Formula & Symmetry & Case & Functional & Remark & Substitution energy [eV] \\
\hline
Hf$_3$NbCN$_2$ & I4mm & Hf-site W (4-fold site), 1 in 15 & PET-OMAD-S (machine-learned potential) & - & 1.53 \\
IrAsTe & P2$_1$3 & As-site O, 1 in 8 & rSCAN & doubtful: it includes the strain energy of another functional's geometry & 1.51 \\
Sc$_4$PtAu$_2$Zn & R-3m & Pt-site Ga, 1 in 4 & DFT (r2SCAN) & - & 1.47 \\
rhombohedral graphite (carbon) & R-3m & substitutional S, 1 in 64 & hybrid DFT (HSE06) & doubtful: it includes the strain energy of another functional's geometry & 3.92 \\
disodium hexatitanate & C2/m & Na-site Cd, 1 in 4 & SOGGA11 & doubtful: it includes the strain energy of another functional's geometry & 3.36 \\
SrMgS2O8 & R-3 & F substituting for O (3-fold site), 1 in 24 & SevenNet-0+D3(BJ) (machine-learned potential) & - & 0.86 \\
In$_7$GaTe$_4$Se$_4$ & Pm & Te-site Bi (site 1 of 4), 1 in 8 & r2SCAN+D3(BJ) & - & 1.54 \\
Zr$_3$Pt$_4$ & R-3 & Pt-site Co (site 1 of 3), 1 in 16 & TM & doubtful: it includes the strain energy of another functional's geometry & 1.19 \\
Cs$_2$ZrBr$_5$I & I4mm & Cs-site Ba, 1 in 8 & r2SCAN+D3(BJ)-ATM & - & -0.50 \\
Ba$_2$MgAl$_3$Ge$_4$ & C222 & Al-site Ga (5-fold site), 1 in 9 & hybrid DFT (HSE06) & - & 0.03 \\
TaCo$_2$Cu & P4/mmm & Ta-site Zr, 1 in 8 & DFT (r2SCAN) & - & -0.23 \\
Mg2Zn5S7 & R3m & Cd substituting for Zn (site 5 of 5), 1 in 15 & DFT (r2SCAN) & - & 0.40 \\
Ta$_5$WC$_6$ & C2/m & C-site Ge (next to 4 Ta and 2 W), 1 in 18 & hybrid DFT (HSE06) & doubtful: it includes the strain energy of another functional's geometry & 3.86 \\
Nb$_5$Te$_4$ & I4/m & Nb-site La (12-fold site), 1 in 15 & rev-vdW-DF2 & doubtful: it includes the strain energy of another functional's geometry & 1.29 \\
Zn$_7$Se$_2$Te$_5$ & Cm & Te-site Bi (site 1 of 5), 1 in 15 & DFT-LDA & doubtful: it includes the strain energy of another functional's geometry & 1.84 \\
Sr3IrN3 & P63/m & C substituting for N, 1 in 12 & TM & doubtful: it includes the strain energy of another functional's geometry & 1.49 \\